First-principles data

Calculations on AmCs2F8 [I4/mmm] with DFT-r2SCAN yield an E(VB) − E(VB−1) in the spin channel of the valence-band maximum of 0.00 eV and a magnitude of the VBM offset between spin channels of 0.06 eV. With DFT-r2SCAN, we obtain for BaCaZnIn [F-43m] a Ba-5d N(EF) per eV per Ba atom of 0.69, a Ca-3d N(EF) per eV per Ca atom of 0.48, a Zn-3d N(EF) per eV per Zn atom of 0.007, an In-5s N(EF) per eV per In atom of 0.030 and an In-5p N(EF) per eV per In atom of 1.39.